Simulation summary

| formula | space group | system | method | result |
|---|---|---|---|---|
| Ba2Au6SiGe | P4mm | - | r2SCAN meta-GGA | density of states within about 0.4 eV of the Fermi energy 0.399 states/eV per atom; mixing enthalpy with respect to P4/nmm BaAu3Ge and P4/nmm BaAu3Si -1.849 meV per atom |
| MoNiP | Pnma, orthorhombic | Cr replacing Mo, 1 out of 8 | r2SCAN meta-GGA | density of states within about 0.4 eV of the Fermi energy 0.653 states/eV per atom; spin polarisation in the vicinity of the Fermi level 5.18 %; total spin moment m_s of the cell 4.098 Bohr magnetons; maximum site-projected spin moment 3.076 Bohr magnetons |